{"compound": "diamond cubic Si", "system": "interstitial hafnium atom (Hf_i), charge +2, spin 1, about C3v symmetry, nucleus: Si with 4 Si at 2.35 to 2.52 Å and 1 Hf at 2.78 Å, 2.78 Å from the atom with the most spin, mean of 3 alike", "method": "r2SCAN on HSE06 geometries", "remark": "the ground state is unsure; the isotropic part lacks core polarization", "A_iso(²⁹Si) [MHz]": 1.96, "anisotropic HF interaction constant b for ²⁹Si (defined by A∥ = a + 2b) [MHz]": -2.43}